First-principles data

When an arsenic atom occupying an antimony lattice site in indium antimonide InSb is calculated with HSE06 (remark: this method missed its lab check), the sole stable charge state is 0.00 e.
We ran DD-RSH-CAM on a silver atom occupying a copper lattice site in copper oxide Cu₂O in Pn3̄m and found that its sole stable charge state is 0.00 e.
We ran DD-RSH-CAM on a platinum interstitial in alpha-SnO (remark: a lower state may be missing; a further charge may be stable; this method missed its lab check) and found that its sole stable charge state is 0.00 e.
When a lanthanum atom occupying an antimony lattice site in rhombohedral Sb₂Te₃ in R3̄m is calculated with HSE06 (remark: this method missed its lab check), the sole stable charge state is 0.00 e.
When Sb on As's site in In3AlAs4 in P-43m (an ordered alloy) is calculated with DD-RSH-CAM, the sole stable charge state is 0.00 e.
We ran r2SCAN with HSE06 band edges on Ti on Ge's site in rutile GeO2 in P42/mnm (remark: a further charge may be stable; this method missed its lab check) and found that its sole stable charge state is 0.00 e.
When a silicon atom occupying a germanium lattice site in alpha-GeSe is calculated with HSE06, the sole stable charge state is 0.00 e.
We ran HSE06 on an yttrium atom occupying an indium lattice site in indium nitride InN (remark: this method missed its lab check) and found that its sole stable charge state is 0.00 e.